Calculations on CdIn4Sb4Se (space group R3m, no. 160) (start: HSE06) with G0W0@HSE06 yield a minimum direct energy gap E_g from HSE06-based G₀W₀ of 0.31 eV and a G0W0 offset of the lowest direct gap above the band gap (HSE06 starting point) of 0.00 eV.
With DD-r2SCANH with spin-orbit coupling, we obtain for BaCa3Pb2O8 (space group Pm, no. 6) a calculated band gap of 3.47 eV.
With r²SCAN, we obtain for MgZn4S5 (space group P3m1, no. 156) a mass density of 3.67 g/cm^3, an energy relative to competing phases of 16 meV/atom and a crystal binding energy relative to isolated atoms of 3.33 eV atom⁻¹.
In experiments on BeO (P63mc), the electron affinity is 1.5 eV. Calculations on BeO(110) surface (space group Pm-3n, no. 223) with HSE06, as a correction to r2SCAN+rVV10 yield a HSE06 ionization potential of 8.33 eV and an E_vac − E_CBM (HSE06, most stable face) of 1.25 eV.
Calculations on Hf2Mn (space group Fd-3m, no. 227) with r²SCAN yield an atomic volume of 19.1 A^3/atom.
With HSE06, we obtain for KMgAs (space group P4/nmm, no. 129) a calculated minimum direct band gap of 2.00 eV and a calculated band gap including spin-orbit coupling of 1.86 eV.
With r²SCAN, we obtain for Pt6AlSn (space group P4/mmm) a rigidity modulus of 82 GPa and an E of 219 GPa.
Calculations on Ba2NbO4 (space group I4/mmm) with r2SCAN+rVV10 yield a maximum on-site magnetic moment of 0.29 Bohr magnetons, a spontaneous magnetization of 0.00 T, a magnitude of the spin polarization at the Fermi level of 0.00 % and a min(E_non-FM) − E_FM of -11 meV per magnetic atom.
With r2SCAN+U, we obtain for CaBi6V4O20 (space group P-1, no. 2) a mass density of 6.64 g/cm^3 and an energy relative to competing phases of -9 meV/atom.
Calculations on LaNiRhIn (space group Pmma) with r²SCAN yield a magnetization M of 0.00 μB per atom.
With r2SCAN+rVV10, we obtain for Cd12Zn3SiSe16 (space group I-43m, no. 217) an E_f of -0.66 eV atom⁻¹.
With r2SCANh, we obtain for Sc7Al24SbN32 (space group Cm, no. 8) (no spin) a mass density of 3.49 g/cm^3.
Calculations on AlTi4N3(10-12) surface (space group P63/mmc, no. 194) with r²SCAN yield a work function Φ of 3.34 eV.
With r²SCAN, we obtain for SrLaAgS3 (space group C2/m, no. 12) an atomic volume of 25.1 A^3/atom.
With r2SCAN+rVV10, we obtain for AgAu3In4Te8 (space group P1, no. 1) a bulk modulus B of 50 GPa.
Calculations on PbMgO3 (space group R-3) with HSE06 yield a calculated band gap of 2.54 eV.